AlGa3O10Sr4 (Fmm2, #42), on the lattice of Ca4AlGa3O10 | r²SCAN | avg. NN distance r_NN: 1.927 Å | mean distance between the strontium site and the 7 closest atoms: 2.458 Å
CNNbRu (Amm2, #38), on the lattice of RuMoCN | r²SCAN | avg. NN distance r_NN: 2.082 Å | mean distance between the niobium site and the 6 closest atoms: 2.181 Å
C2GeHf4Zn (P-6m2, #187), on the lattice of Hf4AuGeC2 | r²SCAN | avg. NN distance r_NN: 2.429 Å | mean distance between the zinc site and the 12 closest atoms: 3.115 Å
Zn2Ge2Bi3As (C2), on the lattice of Zn2Sn2Bi3As | r²SCAN | avg. NN distance r_NN: 2.643 Å | mean distance between the germanium site and the 4 closest atoms: 2.767 Å